Calculations on the reaction Ti(N(CH3)2)2Cl2* → Ti(N(CH3)2)Cl2* + N(CH3)2* on Si-terminated C54-TiSi2(111) precovered with 13.9 H per nm² (cell cross-section 1.36 nm^2) with rev-vdW-DF2 (remark: the surface itself rearranges; the layer rearranges into a higher form than its reference, and a lower one may exist; may include a further rebuilding of the surface; getting through the layer probably has a higher barrier) yield a Ti-N bond length in the transition state (breaking bond) of 3.10 Å, a magnitude of the imaginary frequency at the transition state in the rigid-slab approximation of 73 cm⁻¹, a transition-state net Bader charge of the adsorbate of -1.07 e and a zero-point energy contribution to the forward activation barrier of 0.08 eV.